DFT results

DFT-PBEsol run on Mg2Pd4YZn (R-3m, #166), neutral Zn-site vacancy, 32-atom supercell, elemental reference states finished: formation energy = 2.10 eV
hybrid DFT (HSE06) run on S2Se2SnTi (Cm, #8), neutral Se-site vacancy (site 3 of 3), supercell of 36 atoms (remark: doubtful: the run may have ended in a false, metastable or unconverged electronic or spin state) finished: density of states within about 0.4 eV of the Fermi energy = 0.233 states/eV per atom